amorphous Al2O3 with 7.2 F per nm², C atom (bonded to O and W; one of 6 alike) of intact adsorbed W(CO)6, coverage 0.90 per nm²; PBEsol ΔSCF on r2SCAN+rVV10 geometries (remark: its lab check passed, but had no case like this; one small patch, and a learned potential made the glass; the surface is metastable, as it has a lower form); binding energy E$_{b}$ of the carbon 1s level with respect to the vacuum level of the surface without adsorbates (calibrated to one measured line) 293.70 eV